Computed values

| compound | symmetry | method | charge-current spin polarization P_j (majority spin positive) [%] | minimum plasma energy ħω_p over all directions [eV] | highest Drude plasma frequency along any direction [eV] | resistivity scaling figure of merit ρ_0 × λ [10⁻¹⁶ Ω m²] | ρ_0λ along the optimal transport axis [10⁻¹⁶ Ω m²] | resistivity scaling figure of merit ρ_0 × λ (worst axis) [10⁻¹⁶ Ω m²] |
|---|---|---|---|---|---|---|---|---|
| C15b HfNi₅ | - | r2SCAN | 17 | 2.84 | 2.84 | 16.8 | 16.8 | 16.8 |
| ScVRu₂ | Fm3̄m | r2SCAN | 0.00 | 3.17 | 3.17 | 28.7 | 28.7 | 28.7 |
| SrCu₂Al₂ | I4/mmm | r2SCAN | 0.00 | 4.73 | 6.50 | 10.5 | 8.9 | 16.6 |
| TiTaAl₂ | I4/mmm | r2SCAN | 0.00 | 5.03 | 5.05 | 11.3 | 11.2 | 11.5 |
| Co₃RuAl₄ | R3̄m | r2SCAN | 0.00 | 3.99 | 4.63 | 17.1 | 15.7 | 20.7 |
| D019 WIr₃ | - | r2SCAN | 0.00 | 4.84 | 5.26 | 10.7 | 9.4 | 11.4 |
| TaNi₅ | F4̄3m | r2SCAN | 0.00 | 3.38 | 3.38 | 11.9 | 11.9 | 11.9 |
| LuRu₂Si₂ | I4/mmm | r2SCAN | 0.00 | 4.35 | 5.39 | 13.1 | 10.0 | 15.5 |
| Mn₂Al | I4/mmm | r2SCAN | 0.00 | 2.82 | 5.84 | 11.4 | 6.4 | 18.7 |
| Re₂MnOsIr₄ | Pmma | r2SCAN | 0.00 | 1.94 | 4.67 | 12.7 | 9.4 | 36.8 |
| MoIr₂ | P2₁/m | r2SCAN | 0.00 | 3.57 | 4.79 | 14.5 | 11.0 | 19.4 |
| HfFeAl | P6̄2m | r2SCAN | 20 | 2.54 | 2.79 | 17.5 | 15.3 | 18.9 |